1. wurtzite AlN, Sb at the N position, charge -1, spin 1/2, about Cs symmetry, nucleus: Al with 3 N at 1.92 to 1.93 Å, 1 Sb at 2.41 Å and 2 Al at 2.61 to 2.63 Å, with the most spin: HSE06 hybrid DFT (remark: the isotropic part lacks core polarization) smallest-magnitude principal value of the ²⁷Al hyperfine tensor 292 MHz, intermediate-magnitude principal component of A(²⁷Al) 292 MHz, principal ²⁷Al hyperfine coupling of largest magnitude 382 MHz
2. α-Al2O3 (R-3c, #167), H-Hf pair (H_i–Hf_Al), charge +1, spin 1/2, about C1 symmetry, nucleus: Al with 6 O at 1.84 to 2.01 Å, 3.49 Å from the atom with the most spin: HSE06 hybrid DFT (remark: this charge is never the stable one; the isotropic part lacks core polarization) smallest-magnitude principal value of the ²⁷Al hyperfine tensor 4.24 MHz, intermediate-magnitude principal component of A(²⁷Al) 4.42 MHz, principal ²⁷Al hyperfine coupling of largest magnitude 7.39 MHz